{"compound": "HPN2(100)", "space_group": "P212121", "system": "7.0 Å slab", "method": "WC", "VBM depth below vacuum [eV]": 5.78}
{"compound": "Zr6C3O2(110)", "space_group": "C2/m", "system": "9.4 Å slab", "method": "HSE06", "average DOS within approximately ±0.2 eV of the Fermi level [states/eV per atom]": 0.336}
{"compound": "ordered W1.5Mo1.5Al(10-10)", "space_group": "R32", "system": "8.1 Å slab", "method": "HISS", "work function [eV]": 4.40}
{"compound": "Sr2ZnNSb", "space_group": "P21/m", "system": "Cd at the Zn position (Cd_Zn), 1 of 8 replaced", "method": "HSE06", "computed largest energy gap near the Fermi level [eV]": 1.021, "computed E_gap (HOMO-LUMO) [eV]": 1.021}
{"compound": "TiNb3Mo4", "space_group": "Pmmm", "system": "Hf at the Nb position (Hf_Nb) (site 1 of 2), doped with 16.7% hafnium", "method": "r2SCAN", "lattice parameter a [Å]": 3.219, "b [Å]": 4.551, "lattice parameter c [Å]": 9.054, "⟨d⟩ from the doped site to its 8 NNs [Å]": 2.808, "atomic volume change ΔΩ/Ω0 [%]": 0.788}
{"compound": "CaMnF6(100)", "space_group": "C2/m", "system": "11.7 Å slab", "method": "r²SCAN+rVV10", "net magnetic moment μ [Bohr magnetons per atom]": 0.38}
{"compound": "NbC", "space_group": "P-6m2", "measured": "NbC (Fm-3m): shear modulus = 182 GPa, Young's modulus = 580 GPa", "method": "HSE06", "average DOS within approximately ±0.4 eV of the Fermi level [states/eV per atom]": 0.599, "Voigt–Reuss–Hill shear modulus [GPa]": 105.9, "Young's modulus (Voigt–Reuss–Hill average) [GPa]": 283.7, "single-crystal elastic constant C11 [GPa]": 509.5, "single-crystal elastic constant C12 [GPa]": 173.2, "single-crystal elastic constant C13 [GPa]": 137.1}
{"compound": "NiC4N2H8O4", "space_group": "C2/m", "method": "HSEsol", "computed band-gap energy [eV]": 3.37}
{"compound": "Au3Al2(100)", "space_group": "Pnma", "system": "17.9 Å slab", "method": "HSEsol", "average DOS within approximately ±0.2 eV of the Fermi level [states/eV per atom]": 0.268}
{"compound": "ordered GeSe0.5Te0.5", "space_group": "R3m", "system": "neutral Te monovacancy (V_Te), calculated in a cell of 28 atoms", "method": "N12", "computed E_gap (HOMO-LUMO) [eV]": 0.105}
{"compound": "SrRuGa", "system": "(101) film, about 8 Å thick (on the ordered crystal's own axes), with Al for the outermost Ga", "method": "HSE06", "work function [eV]": 3.50}
{"compound": "CaPd2Ag4", "space_group": "I4/mmm", "system": "neutral Pd monovacancy (V_Pd), calculated in a cell of 28 atoms", "method": "optPBE-vdW", "average DOS within approximately ±0.4 eV of the Fermi level [states/eV per atom]": 0.346}
{"compound": "Mg2CoZn3", "space_group": "R-3m", "system": "neutral Mg-on-Zn antisite defect (Mg_Zn), calculated in a cell of 24 atoms", "method": "SCAN", "average DOS within approximately ±0.4 eV of the Fermi level [states/eV per atom]": 0.451}
{"compound": "SrLaSi4(100)", "space_group": "I-4m2", "system": "6.6 Å slab", "method": "MS-PBEl", "average DOS within approximately ±0.2 eV of the Fermi level [states/eV per atom]": 0.402}
{"compound": "U3ReO12", "space_group": "Im-3m", "method": "GAM", "formation energy [eV/atom]": -2.32}
{"compound": "LaCoIn5", "space_group": "P4/mmm", "system": "neutral La-on-In antisite defect (La_In) (12-fold site), calculated in a cell of 28 atoms", "method": "HSEsol", "average DOS within approximately ±0.4 eV of the Fermi level [states/eV per atom]": 0.419}
{"compound": "InAl3As3Sb", "space_group": "R3m", "system": "(11-20) surface, 4.2 Å film", "method": "PET-OMAD-S (machine-learned potential)", "E_surf [J/m²]": 0.55}
{"compound": "Ba6IrPt(11-20)", "space_group": "R-3", "system": "7.6 Å slab", "method": "r²SCAN+SOC", "remark": "doubtful: it includes the strain energy of another functional's geometry", "E_surf [J/m²]": 0.45}
{"compound": "MnCo3Ga2", "space_group": "Cmmm", "system": "neutral Ga-on-Mn antisite defect (Ga_Mn), 24-atom supercell, referenced to the pure elements", "method": "r²SCAN+rVV10", "remark": "doubtful: it includes the strain energy of another functional's geometry", "E_form [eV]": -0.02}
{"compound": "La6IrTe2", "space_group": "P31m", "system": "neutral Te monovacancy (V_Te), calculated in a cell of 27 atoms", "method": "HSE06", "average DOS within approximately ±0.4 eV of the Fermi level [states/eV per atom]": 0.901}
{"compound": "A15 Ti3Ir", "space_group": "Pm-3n", "system": "Nb substituting for Ti, 1 in 24", "method": "HSE12s", "average DOS within approximately ±0.4 eV of the Fermi level [states/eV per atom]": 0.880}
{"compound": "full-Heusler Co2FeAl", "system": "Cu at the Co position (Cu_Co), 1 of 16 replaced", "method": "r2SCAN", "lattice parameter a [Å]": 5.685, "⟨d⟩ from the doped site to its 8 NNs [Å]": 2.511, "atomic volume change ΔΩ/Ω0 [%]": 1.395}
{"compound": "Ni3Ga2Al(110)", "space_group": "P4/mmm", "system": "6.1 Å slab", "method": "HSE12", "remark": "doubtful: it includes the strain energy of another functional's geometry", "E_surf [J/m²]": 1.51}
{"compound": "ScAuGa", "space_group": "P-62m", "system": "Zn at the Ga position (Zn_Ga), doped with 16.7% zinc", "method": "PBEsol", "remark": "doubtful", "average DOS within approximately ±0.4 eV of the Fermi level [states/eV per atom]": 0.369}